DFT results

GeSe in non-crystalline form, reaction Ge-Se + HF → Ge-F + H-Se of one molecule with one Ge-Se bond, before reaction, molecule adjacent to a single bond of length 2.55 Å selected for low TS energy, target Ge bound to 2 Se, departing Se bound to 2 Ge with a bond angle of 107°; r²SCAN+rVV10 (remark: a learned potential made the glass); Ge–Se distance (attacked atom to leaving atom) 2.54 angstrom; Ge···F separation of the attacked centre and the guest molecule's F 3.62 angstrom; separation between the incoming molecule's F and the transferred H 0.98 angstrom; d(Se_leaving–H_transferred) 2.98 angstrom